Calculated properties

DFT (PBEsol) predicts that CsCuC2 in P4/mmm has an incompressibility of 30 GPa.
hybrid DFT (HSE06) gives YCuP in P-6m2 an incompressibility of 112 GPa.